Computed values

tetragonal SrPbNb2O6 (strontium lead niobium oxide) (#121)
functional: MACE-MPA-0 (machine-learned potential)
heat of formation: -2.50 eV per atom

monoclinic HgZn5S6 (mercury zinc sulfide) (#6)
functional: PET-OMat-S (machine-learned potential)
heat of formation: -0.69 eV per atom

orthorhombic TaMo3C4 (tantalum molybdenum carbide) (#65)
functional: vdW-DF-cx
remark: doubtful: it includes the strain energy of another functional's geometry
heat of formation: -0.14 eV per atom

cubic LiMgPtSn intermetallic (#216)
functional: WC
heat of formation: -0.70 eV per atom

SnTiO2Se (Pmm2)
functional: r2SCAN
remark: doubtful: it relaxed to a cell whose proportions differ from the given one's by over 8%
heat of formation: -1.75 eV per atom

trigonal HfTa2N3 (hafnium tantalum nitride) (#164)
functional: LDA
remark: doubtful: it includes the strain energy of another functional's geometry
heat of formation: -1.60 eV per atom

tetragonal MgO (magnesium oxide) (#129)
functional: LDA
heat of formation: -2.55 eV per atom
expt.: MgO (Fm-3m): formation enthalpy -601.7 kJ/mol (298.15 K, coarse-grained)

MgSnN2 (R3m)
functional: SCAN
remark: doubtful: it includes the strain energy of another functional's geometry
heat of formation: -0.34 eV per atom

trigonal Pd3AgCuIn intermetallic (#156)
functional: SCAN
remark: doubtful: it includes the strain energy of another functional's geometry
heat of formation: -0.29 eV per atom

monoclinic CoAgP4 (cobalt silver phosphide) (#14)
functional: vdW-DF-cx
heat of formation: -0.14 eV per atom

orthorhombic ordered Hf0.5Ti0.5Si (#65)
functional: LDA
remark: doubtful: it includes the strain energy of another functional's geometry
heat of formation: -0.53 eV per atom

monoclinic NiRb3Ge2O7 (#15)
functional: PBE+U
heat of formation: -1.88 eV per atom

orthorhombic OsFe5Pt2 intermetallic (#65)
functional: MACE-MPA-0 (machine-learned potential)
heat of formation: -0.01 eV per atom

monoclinic Sn2Mg2GeO8 (#12)
functional: PBE
heat of formation: -1.87 eV per atom

monoclinic Ni3IrGeSi3 (#6)
functional: PBEsol
heat of formation: -0.56 eV per atom

tetragonal ordered ZnSe0.25Te0.75 (#99)
functional: PBE
remark: doubtful: it includes the strain energy of another functional's geometry
heat of formation: -0.37 eV per atom